MgAc2O4 (I4/mmm)
functional: DFT-PBEsol
bulk modulus: 142 GPa

Cd3Hg3S4Te2 (P3m1)
functional: MACE-MPA-0 (machine-learned potential)
bulk modulus: 41 GPa

K2AgAuTe2 (P-6m2)
functional: hybrid DFT (HSE06)
bulk modulus: 27 GPa

Cs2SrF4 (I4/mmm)
functional: SevenNet-l3i5 (machine-learned potential)
bulk modulus: 27 GPa

Mg7Pb (P-6m2)
functional: DFT-PBEsol
bulk modulus: 39 GPa

silver orthothiophosphate (Ag3PS4) (P-43m)
functional: PET-OMAD-S (machine-learned potential)
bulk modulus: 64 GPa

SrPdSi2 (Cmcm)
functional: SevenNet-0 (machine-learned potential)
bulk modulus: 73 GPa

Ir3RuTe8 (R-3)
functional: SevenNet-0 (machine-learned potential)
bulk modulus: 122 GPa

Nb2VCr (P4/mmm)
functional: hybrid DFT (HSE06)
bulk modulus: 200 GPa

La4PtPS2 (P2/m)
functional: PET-OMat-S (machine-learned potential)
bulk modulus: 72 GPa

Pt8Cu (I4/mmm)
functional: GFN1-xTB (tight binding)
bulk modulus: 176 GPa

BaSrGa2 (C2)
functional: PET-MAD-S 1.6 (machine-learned potential)
bulk modulus: 23 GPa

BAl6P2As5 (Imm2)
functional: PET-OMAD-S (machine-learned potential)
bulk modulus: 78 GPa

Sn5Si3 (P-4m2)
functional: GFN1-xTB (tight binding)
bulk modulus: 64 GPa

TiCoBi (F-43m)
functional: DFT-PBEsol
bulk modulus: 138 GPa

LaHfBiO6 (P312)
functional: DFT (r2SCAN)
bulk modulus: 127 GPa